Task: estimate the r²SCAN+SOC result for hole carriers in cadmium metavanadate (space group C2/m, no. 12).
Answer: 900 K Seebeck coefficient when doped to 1e+18 carriers per cubic centimeter 878 μV/K, 900 K Seebeck coefficient when doped to 1e+19 carriers per cubic centimeter 680 μV/K, 900 K Seebeck coefficient when doped to 1e+20 carriers per cubic centimeter 482 μV/K and 900 K Seebeck coefficient when doped to 1e+21 carriers per cubic centimeter 283 μV/K

Q: What does DFT (r2SCAN) give for BaLa2In2O7 (space group P42/mnm)?
A: The E above hull is 0.0 meV/atom, the cohesion energy is 5.70 eV atom⁻¹ and the mass density is 6.85 g/cm³.